DFT results

r2SCAN predicts that Sr3In2Sn2 (space group Immm) has a formation energy of -0.69 eV per atom.
PET-OMat-S (machine-learned potential) predicts that CrRh5 (space group Cm) has a formation energy of -0.07 eV per atom.
HSE06 predicts that Ag2HgGeSe2Te2 (space group Fmm2) (remark: doubtful: it includes the strain energy of another functional's geometry) has a formation energy of -0.23 eV per atom.
PBEsol predicts that MnFe2PtNi2 (space group Pm) has a formation energy of -0.05 eV per atom.
r2SCAN+SOC gives Zr6CuAs2 (space group P-62m) (remark: doubtful: it includes the strain energy of another functional's geometry) a formation energy of -0.75 eV per atom.
BLYP predicts that Rh5Cu2 (space group Immm) (remark: doubtful: it includes the strain energy of another functional's geometry) has a formation energy of 0.10 eV per atom.
HSE06 gives Ta4NbIr5 (space group P4/mmm) (remark: doubtful: it includes the strain energy of another functional's geometry) a formation energy of -0.71 eV per atom.
LDA predicts that Ti2F3Br3 (space group Amm2) (remark: doubtful: it includes the strain energy of another functional's geometry) has a formation energy of -2.41 eV per atom.
PET-OMat-S (machine-learned potential) gives CoIn3 (space group P42/mnm) a formation energy of -0.03 eV per atom.
r2SCAN+D3(BJ)-ATM predicts that In4GaP2As3 (space group C2) has a formation energy of -0.38 eV per atom.
PBEsol gives Rb2CdSnTe4 (space group I-42m) a formation energy of -0.62 eV per atom.
SCAN+rVV10 gives K4InBr5 (space group I4/m) (remark: doubtful: it includes the strain energy of another functional's geometry) a formation energy of -1.85 eV per atom.
PBEsol predicts that Cr23C6 (space group Fm-3m) has a formation energy of -0.14 eV per atom. As measured, it has a formation enthalpy of -87.2 kcal/mol (298 K).
HSE06 gives Zr2CrZn (space group P4/mmm) (remark: doubtful: it includes the strain energy of another functional's geometry) a formation energy of 0.19 eV per atom.
r2SCAN predicts that Y2FeNiGe4 (space group Amm2) has a formation energy of -0.57 eV per atom.
MACE-MPA-0 (machine-learned potential) gives AlB7N4P4 (space group Cm) (remark: doubtful: it includes the strain energy of another functional's geometry) a formation energy of -0.32 eV per atom.